Formula & System & Functional & Remark & Result \\
\hline
the reaction B2* → 2 B* on Si-terminated tetragonal WSi2(112) & - & harmonic transition-state theory on rev-vdW-DF2 & this method missed its lab check on barriers; an adsorbed atom has sunk below the surface; the surface itself rearranges; the barrier may be too low, as DFT didn't follow the whole path & log10 of the backward rate constant in s⁻¹ (300 °C, per site at unit coverages) 1.0 \\
the reaction Mo((CH3)3CN)2(N(CH3)2)* → Mo((CH3)3CN)2* + N(CH3)2* on Mo(110) & - & harmonic transition-state theory on r2SCAN+rVV10//rev-vdW-DF2 & the same calculation in rev-vdW-DF2 missed its lab check on barriers; a ligand is bound by another atom than usual & log10 of the backward rate constant in s⁻¹ (300 °C, per site at unit coverages) 0.6 \\
protonation of adsorbed acac by N2H4* to form Hacac* and NH2NH* on Rh(111) & Hacac: acetylacetone (enol), acac: acetylacetonate & harmonic transition-state theory on optB88-vdW//rev-vdW-DF2 & the same calculation in rev-vdW-DF2 missed its lab check on barriers & log10 of the backward rate constant in s⁻¹ (300 °C, per site at unit coverages) 9.3 \\
the reaction SiH3CH2CHCH2* → CH2CHCH2* + SiH3* on Si-terminated IrSi(011) (axes b < a < c) & - & harmonic transition-state theory on r2SCAN+rVV10//rev-vdW-DF2 & the same calculation in rev-vdW-DF2 missed its lab check on barriers; it probably has a faster way to split & log10 of the backward rate constant in s⁻¹ (300 °C, per site at unit coverages) -12.1; log10 of the reaction probability per collision from the gas (300 °C) -3.7 \\
reaction AlCpI2* → AlI2* + (Cp)* on Al/Rh-terminated RhAl(110) & - & harmonic transition-state theory on rev-vdW-DF2 & this method missed its lab check on barriers; a pose with a barely broken bond is lower; close to its periodic image, so may depend on the cell's size; the barrier may be far too high, as the path may not begin at the reactant's lowest pose; only an estimate, as no saddle converged & log10 of the backward rate constant in s⁻¹ (300 °C, per site at unit coverages) 3.7 \\
the reaction SiBr2Cl2* → SiBr2Cl* + Cl* on Si-terminated hexagonal MoSi2(10-11) & - & harmonic transition-state theory on optB88-vdW//rev-vdW-DF2 & the same calculation in rev-vdW-DF2 missed its lab check on barriers; the surface itself rearranges & log10 of the backward rate constant in s⁻¹ (300 °C, per site at unit coverages) -1.7 \\
Ta(CH3)3Cl2 + Al(CH3)2Cl → Ta(CH3)3Cl + Al(CH3)2Cl2 reaction with all species adsorbed on Al-terminated Al3Ta(110) & - & harmonic transition-state theory on optB88-vdW//rev-vdW-DF2 & the same calculation in rev-vdW-DF2 missed its lab check on barriers; only an estimate, as no saddle converged; further bonds break past the saddle & log10 of the backward rate constant in s⁻¹ (300 °C, per site at unit coverages) -7.3 \\
surface reaction SiSiSi_ads → Si2_ads + Si_ads on single-crystal Ir(211) & - & harmonic transition-state theory on r2SCAN+rVV10//rev-vdW-DF2 & the same calculation in rev-vdW-DF2 missed its lab check on barriers; the barrier may be too low, as DFT didn't follow the whole path & log10 of the backward rate constant in s⁻¹ (300 °C, per site at unit coverages) 11.3 \\
carbon-depositing step CNH* → NH* + C* on mixed nickel/silicon-terminated NiSi(111) & - & harmonic transition-state theory on optB88-vdW//rev-vdW-DF2 & the same calculation in rev-vdW-DF2 missed its lab check on barriers; the surface itself rearranges & log10 of the backward rate constant in s⁻¹ (300 °C, per site at unit coverages) -2.8 \\
surface step cyclo[CH(SiCl)CHCHCHCH]* → (Cp)* + SiCl* on the Si-terminated C54-TiSi2(111) surface & - & harmonic transition-state theory on r2SCAN+rVV10//rev-vdW-DF2 & the same calculation in rev-vdW-DF2 missed its lab check on barriers; the surface itself rearranges & log10 of the backward rate constant in s⁻¹ (300 °C, per site at unit coverages) 6.2 \\
reaction Al(hfac)(CH3)* → Al(CH3)* + hfac* on Al-terminated θ-CuAl2(001) & hfac: hexafluoroacetylacetonate & harmonic transition-state theory on RPBE//rev-vdW-DF2 & the surface itself rearranges; the saddle has no imaginary mode on a rigid slab; the barrier may be too low, as DFT didn't follow the whole path & log10 of the backward rate constant in s⁻¹ (300 °C, per site at unit coverages) 3.6 \\
the reaction CH2C(CH)CH2* → CH2C(C)CH2* + H* on Ru(10-15) & - & harmonic transition-state theory on r2SCAN+rVV10//rev-vdW-DF2 & the same calculation in rev-vdW-DF2 missed its lab check on barriers & log10 of the backward rate constant in s⁻¹ (300 °C, per site at unit coverages) 5.5 \\
*CH3I → *CH3 + *I on TaSi2(10-12) (Si-terminated) & - & harmonic transition-state theory on rev-vdW-DF2 & this method missed its lab check on barriers; the surface itself rearranges & log10 of the backward rate constant in s⁻¹ (300 °C, per site at unit coverages) -5.8 \\
the reaction CCCCC* → CCC* + C2* on Si-terminated PtSi(011) (axes b < a < c) & - & harmonic transition-state theory on optB88-vdW//rev-vdW-DF2 & the same calculation in rev-vdW-DF2 missed its lab check on barriers; the surface itself rearranges; a much lower path may exist & log10 of the backward rate constant in s⁻¹ (300 °C, per site at unit coverages) 2.3 \\
reaction Si2* → 2 Si* on Ni-terminated δ-Ni2Si(100) (axes b < a < c) & - & harmonic transition-state theory on r2SCAN+rVV10//rev-vdW-DF2 & the same calculation in rev-vdW-DF2 missed its lab check on barriers; the surface itself rearranges; the saddle has no imaginary mode on a rigid slab & log10 of the backward rate constant in s⁻¹ (300 °C, per site at unit coverages) 12.3 \\
Al(C2H5)3Cl + RuCl(CO)3 → Al(C2H5)2Cl + Ru(C2H5)Cl(CO)3 reaction with all species adsorbed on Al-terminated RuAl(100) & - & harmonic transition-state theory on r2SCAN+rVV10//rev-vdW-DF2 & the same calculation in rev-vdW-DF2 missed its lab check on barriers; the barrier may be too low, as DFT didn't follow the whole path; the barrier may be far too high, as the path may not begin at the reactant's lowest pose; an earlier saddle may be higher & log10 of the backward rate constant in s⁻¹ (300 °C, per site at unit coverages) -5.1 \\
CH2NH2* dissociation to CH2NH* and H* on the Mo/N termination of β-Mo2N(001) & - & harmonic transition-state theory on RPBE//rev-vdW-DF2 & - & log10 of the backward rate constant in s⁻¹ (300 °C, per site at unit coverages) 0.6 \\
reaction Br2* → 2 Br* on Al-terminated γ-TiAl(110) & - & harmonic transition-state theory on r2SCAN+rVV10//rev-vdW-DF2 & the same calculation in rev-vdW-DF2 missed its lab check on barriers; no saddle, as the path falls straight to the products; the slab's lower magnetic state isn't used; a reactant or product has no intact minimum & log10 of the backward rate constant in s⁻¹ (300 °C, per site at unit coverages) 5.4 \\
transfer of one hydrogen atom from CHC* to the surface, leaving C2*, on Co/Si-terminated CoSi(100) with Si preadsorbed at an areal density of 13.7 nm⁻² & in-plane cell area 1.17 nm² & harmonic transition-state theory on RPBE//rev-vdW-DF2 & the surface itself rearranges; the layer rearranges into a higher form than its reference, and a lower one may exist & log10 of the backward rate constant in s⁻¹ (300 °C, per site at unit coverages) 2.1 \\
*CH3NH2 → *CH3 + *NH2 on the Si-terminated (10-12) facet of NbSi2 & - & harmonic transition-state theory on r2SCAN+rVV10//rev-vdW-DF2 & the same calculation in rev-vdW-DF2 missed its lab check on barriers & log10 of the backward rate constant in s⁻¹ (300 °C, per site at unit coverages) -12.5; log10 of the reaction probability per collision from the gas (300 °C) -5.9 \\
the reaction AlH3I* + ScI2* → AlH2I* + ScHI2* on Al/Sc-terminated Al3Sc(111) & - & harmonic transition-state theory on RPBE//rev-vdW-DF2 & the barrier may be too low, as DFT didn't follow the whole path & log10 of the backward rate constant in s⁻¹ (300 °C, per site at unit coverages) 9.1 \\
the reaction Al(C2H5)2(EtCp)* → Al(C2H5)(EtCp)* + C2H5* on Al/Co-terminated CoAl(110) & - & harmonic transition-state theory on RPBE//rev-vdW-DF2 & the program warned about an electronic state & log10 of the backward rate constant in s⁻¹ (300 °C, per site at unit coverages) 7.5 \\
the reaction SiCl3N(C(CH3)(NCH3))(CH3)* → Me-amd* + SiCl3* on Si-terminated CoSi2(111) & Me-amd: N,N'-dimethylacetamidinate & harmonic transition-state theory on rev-vdW-DF2 & this method missed its lab check on barriers; only an estimate, as no saddle converged & log10 of the backward rate constant in s⁻¹ (300 °C, per site at unit coverages) -5.1; log10 of the reaction probability per collision from the gas (300 °C) -7.8 \\
AlH(CH3)2* → Al(CH3)2* + H* on Al/Ir-terminated IrAl(110) & - & harmonic transition-state theory on RPBE//rev-vdW-DF2 & it probably has a faster way to split & log10 of the backward rate constant in s⁻¹ (300 °C, per site at unit coverages) 12.0; log10 of the reaction probability per collision from the gas (300 °C) 0.0 \\